Benchmark for orthorhombic PtBi2

Density: calculated: DFT (r2SCAN) 12.91 g/cm³; r2SCAN+rVV10 13.1 g/cm³ | expt.: 13.34 g/cm³ (pararammelsbergite, 298 K)